Computed values

r2SCAN + SOC run on FeB2 [Pmmn] finished: iron orbital moment m_orb for S ∥ a = 0.003 μ_B, Fe orbital moment for magnetization along the b axis = 0.003 μ_B